Computed values

r²SCAN run on ZrNb2AlB8 (P6/mmm) finished: interband contribution to ε2 at 3 eV = 16, interband contribution to ε2 at 5 eV = 9.3
r²SCAN run on V2WAl (P4/mmm) finished: interband contribution to ε2 at 0.5 eV = 49, interband contribution to ε2 at 0.75 eV = 41, interband contribution to ε2 at 1 eV = 38, interband contribution to ε2 at 1.25 eV = 31, interband contribution to ε2 at 1.5 eV = 27, interband contribution to ε2 at 2 eV = 27